DFT results

compound  symmetry  case  method  remark  result  measured
orthorhombic Ge2HfSiO8  #47  -  LDA  -  electron effective mass 0.38 m_0  -
monoclinic ordered GaP0.5As0.5  #8  +2% biaxial strain in the (010) plane  evGW0@r2SCAN  -  calculated band-gap energy 1.80 eV  unstrained GaP0.5As0.5 (alloy, F-43m): band gap = 2.05 eV
orthorhombic LaNi4In  #65  -  WC  -  electronic density of states near the Fermi level (within about 0.2 eV) 0.663 states/eV per atom  -
Hf3ScAs2  P-4m2  -  PET-OMat-S (machine-learned potential)  -  bulk elastic modulus 119 GPa  -
orthorhombic CaCuO2  #65  +3% biaxial strain in the (010) plane  HISS  doubtful  calculated band-gap energy 0.22 eV  unstrained CaCuO2 (P4/mmm): band gap = 1.5 eV
trigonal KSc2I6  #162  -  PET-OMat-S (machine-learned potential)  without LO-TO splitting  highest optical phonon frequency at Γ 220 cm-1  -
cubic CoNiAl2  #225  -  EAM (force field)  -  Hill shear modulus 26.99 GPa; E_Hill 75.16 GPa; elastic stiffness c11 123.2 GPa; elastic stiffness c12 113.4 GPa; elastic stiffness c44 68.28 GPa; ν_VRH 0.393  -
trigonal BaRhO6Br  #149  on the lattice of BaRhO6I  PBEsol  -  Hill shear modulus 37.55 GPa; E_Hill 95.54 GPa; elastic stiffness c11 150.8 GPa; elastic stiffness c12 57.14 GPa; elastic stiffness c13 33.56 GPa; elastic stiffness c33 99.16 GPa  -